DFT results

Within PBEsol, the band of the bend of CH bonded to two C and Hf (mixed with the C-C stretch of CH bonded to two C and Hf; the highest in wavenumber of 6 such; 2 modes per cell) at the reacting site after the step O-H* + (O)2Hf(C5H5)(NMe2)* → (O)3Hf(C5H5)* + HNMe2 (earlier: HfCp(NMe2)3 binds at O-H and loses NMe2 as HNMe2, then the grafted group loses NMe2 as HNMe2 to another O-H) on amorphous SiO2 with 4.1 OH per nm² (1.5 nm² cell) (remark: such values missed their lab check in r2SCAN+rVV10; one small patch, and a learned potential made the glass; the product may have lower forms) is found to have a mean harmonic wavenumber weighted by IR intensity of 1426 1/cm.
The band of the Mo-O stretch of O bonded to Ir and Mo (one mode per cell) at the reacting site after the step MoOCl4 → MoOCl3* + Cl* on uncovered (111) face of iridium (1.0 nm² surface cell) was studied in rev-vdW-DF2 (remark: such values missed their lab check in r2SCAN+rVV10; the product may have lower forms), where its harmonic wavenumber equals 749 1/cm.
Within r2SCAN, aluminum substituting for zinc next to nitrogen substituting for tellurium in ZnTe (charge 0, C3v symmetry, local vibrational mode: the 2nd highest of 4 found about its light atoms, 2-fold degenerate) (remark: further local modes may be missing) is found to have a harmonic wavenumber of 447 1/cm, a harmonic vibrational frequency (64-site supercell, single k-point) of 449 1/cm and a ν̃_harm (¹⁴N → ¹⁵N at the defect's N) of 433 1/cm.
The band of the antisymmetric Al-C stretch of CH3 bonded to Al (one mode per cell) at the reacting site after the step O-SiMe3* + AlMe3 → O-AlMe2* + SiMe4 (earlier: SiMe3(NMe2) binds at O-H and loses NMe2 as HNMe2) on hydroxylated α-Al2O3(0001), with 15.3 bridging OH per nm² (1.4 nm² cell) was studied in r2SCAN+rVV10 (remark: such values missed their lab check in r2SCAN+rVV10; the product may have lower forms; less sure, as it couples to atoms that were held), where its harmonic wavenumber equals 592 1/cm.
Within PBEsol, the band of the bend of SiH bonded to three Si (2 modes per cell) at the reacting site after the step PH3(g) → PH2* + H* (at the two atoms of one dimer (bare Si and bare Si)) on Si$_{0.75}$Ge$_{0.25}$(001)-2×1 (clean) (2.4 nm² surface cell) (remark: the product may have lower forms) is found to have a mean harmonic wavenumber weighted by IR intensity of 588 1/cm.
Within r2SCAN, the oxygen vacancy next to the hydrogen interstitial in cubic Sc$_{2}$O$_{3}$ (charge -1, C1 symmetry, local vibrational mode: the 2nd highest of 3) is found to have a harmonic wavenumber of 1024 1/cm, a harmonic vibrational frequency (80-site supercell, single k-point) of 1042 1/cm and an ω$_{harm}$ (defect H → D) of 760 1/cm.
The band of the umbrella of CH3 bonded to O (2 modes per cell) at the reacting site after the step N-H* + SiPh(OMe)3 → N-SiPh(OMe)2* + MeOH on β-phase Si$_{3}$N$_{4}$ (0001) surface with areal densities of 6.0 NH$_{2}$/nm² and 6.0 NH/nm² (1.5 nm² surface cell) was studied in rev-vdW-DF2 (remark: such values missed their lab check in r2SCAN+rVV10; the product may have lower forms), where its mean harmonic wavenumber weighted by IR intensity equals 1425 1/cm.
Within PBEsol, the band of the Ru-C stretch of CH bonded to two C and Ru (mixed with the antisymmetric Ru-C stretch of C bonded to two C and three Ru; one mode per cell) at the reacting site after the step RuCp2 → C10H9Ru* + H* (RuCp2 dissociates at a C-H bond of a ring) on Ru(0001), with a quarter layer of O in hcp hollows (2×2) (1.0 nm² cell) (remark: such values missed their lab check in r2SCAN+rVV10; the product may have lower forms) is found to have a harmonic wavenumber of 464 1/cm.
S on Si's site in 4H-SiC in P63mc (4H polytype, charge 0, Cs symmetry, local vibrational mode: the 4th highest of 4 found about its light atoms, mostly of atoms other than the defect's S, in a phonon gap) was studied in r2SCAN (remark: its lab check passed, but had no case like this), where its harmonic wavenumber equals 693 1/cm.
Within HSE06 at r2SCAN's lattice, titanium substituting for hafnium next to an oxygen interstitial in ferroelectric orthorhombic HfO$_{2}$ (charge +2, at a 3-fold site of O, C1 symmetry, local vibrational mode: the 2nd highest of 2, mainly a stretch of O-O) (remark: its lab check passed, but had no case like this) is found to have a harmonic wavenumber of 987 1/cm.
Within PBEsol at r2SCAN's lattice, copper substituting for zinc next to the lithium interstitial in ZnO (charge 0, Cs symmetry, local vibrational mode: the highest of 7, mostly of atoms other than the defect's Li) (remark: its lab check passed, but had no case like this) is found to have a harmonic wavenumber of 668 1/cm.
Within PBEsol, the band of the S-H stretch of SH bonded to Zn (one mode per cell) at the reacting site before the step S-H* + MoO2Cl2 → S-MoO2Cl* + HCl on zinc-blende ZnS(110), with one H2S for each top Zn, a third of them split into SH and H (1.2 nm² cell) is found to have a harmonic wavenumber of 2586 1/cm.
A gain peak (mostly the Si-H stretch of SiH bonded to three Si) in the infrared difference spectrum (after less before, reacting groups only, field normal to the surface, 20 cm-1 line width) of the step BCl3(g) → BCl2* + Cl* (at two bonded surface atoms (bare Si and bare Si)) on (110)-oriented silicon with hydrogen surface termination outside the reaction site (1.3 nm² surface cell) was studied in r2SCAN+rVV10 (remark: the product may have lower forms), where its harmonic wavenumber equals 2179 1/cm.
Gallium substituting for hafnium next to nitrogen substituting for oxygen in ordered Hf$_{0.5}$Zr$_{0.5}$O$_{2}$ in Pc, monoclinic (polar orthorhombic phase, Hf and Zr in alternate (001) planes, charge +3, at a 3-fold site of O, C1 symmetry, local vibrational mode: the 2nd highest of 2 found about its light atoms, an asymmetric O-N-O stretch) was studied in HSE06 at r2SCAN's lattice (remark: its lab check passed, but had no case like this; further local modes may be missing), where its harmonic wavenumber equals 1096 1/cm.
The hydrogen interstitial next to the hydrogen interstitial in ZnSe (charge 0, D2d symmetry, local vibrational mode: the highest of 3, mainly a stretch of H-H) was studied in RPBE at r2SCAN's lattice, where its harmonic vibrational frequency (64-site supercell, single k-point) equals 4168 1/cm.
Within HSE06 at r2SCAN's lattice, a nitrogen interstitial next to a nitrogen interstitial in AlN (charge +1, C1 symmetry, local vibrational mode: the 3rd highest of 3, shared by the defect's N and N) is found to have a harmonic wavenumber of 1165 1/cm.
The band of the bend of CH bonded to two C and two Ta (mixed with the C-C stretch of CH bonded to two C and Ta; the highest in wavenumber of 9 such; one mode per cell) at the reacting site after the step RuCp2 → Ru(C5H5)* + C5H5* on uncovered (110) face of tantalum (1.2 nm² surface cell) was studied in r2SCAN+rVV10 (remark: such values missed their lab check in r2SCAN+rVV10; the product may have lower forms), where its harmonic wavenumber equals 1319 1/cm and its ν̃_harm with H replaced by ²H equals 1173 1/cm.
Within r2SCAN, oxygen substituting for arsenic in AlAs (charge -1, Cs symmetry, local vibrational mode: the highest of 8) is found to have a harmonic wavenumber of 593 1/cm, a harmonic vibrational frequency (64-site supercell, single k-point) of 591 1/cm and an ω$_{harm}$ (¹⁶O→¹⁸O at defect O) of 567 1/cm.
The band of the O-H stretch of hydrogen-bonded OH bonded to two Zn (one mode per cell) at the reacting site after the step O-SiH3* + H2O → O-SiH2(OH)* + H2 (earlier: SiH3(NiPr2) binds at O-H and loses NiPr2 as HNiPr2) on amorphous InGaZnO$_{4}$ surface with 6.9 OH groups per nm² (1.2 nm² surface cell) was studied in rev-vdW-DF2 (remark: such values missed their lab check in r2SCAN+rVV10; one small patch, and a learned potential made the glass; the product may have lower forms), where its harmonic wavenumber equals 3495 1/cm.
Within PBEsol at r2SCAN's lattice, fluorine substituting for oxygen next to the hydrogen interstitial in tetragonal SnO (charge 0, C2 but nearly C2v symmetry, local vibrational mode: the 3rd highest of 3) is found to have a harmonic wavenumber of 579 1/cm.
The band of the skeletal bend at N bonded to two C and two Mo (mixed with the rock of CH3 bonded to N; the higher in wavenumber of 2 such; one mode per cell) at the reacting site after the step SiMe3(NMe2) → SiMe3* + NMe2* on uncovered (110) face of molybdenum (1.1 nm² surface cell) was studied in r2SCAN+rVV10 (remark: such values missed their lab check in r2SCAN+rVV10; the product may have lower forms), where its harmonic wavenumber equals 514 1/cm and its ν̃_harm with H replaced by ²H equals 438 1/cm.
Beryllium substituting for gallium next to the arsenic vacancy in CuAu-type In$_{0.5}$Ga$_{0.5}$As (In and Ga in alternate (001) planes (the real alloy is mostly random), charge 0, Cs symmetry, local vibrational mode: the 2nd highest of 3) was studied in RPBE at r2SCAN's lattice, where its harmonic vibrational frequency (64-site supercell, single k-point) equals 554 1/cm.
Oxygen substituting for selenium next to the tungsten vacancy in 2H-WSe$_{2}$ (2H polytype, at the measured lattice, charge -2, C1 but nearly Cs symmetry, local vibrational mode: the 2nd highest of 3, an asymmetric W-O-W stretch) was studied in PBEsol (remark: the ground state's spin is unsure), where its harmonic vibrational frequency (72-site supercell, single k-point) equals 472 1/cm.
The band of the Hf-Cl stretch of Cl bonded to Hf (one mode per cell) at the reacting site after the step N-H* + HfCl4 → N-HfCl3* + HCl on NH$_{2}$/H-terminated GaN(10-10) (one NH$_{2}$ on each surface Ga, one H on each surface N) (1.0 nm² surface cell) was studied in r2SCAN+rVV10 (remark: the product may have lower forms), where its harmonic wavenumber equals 370 1/cm and its ν̃_harm with H replaced by ²H equals 369 1/cm.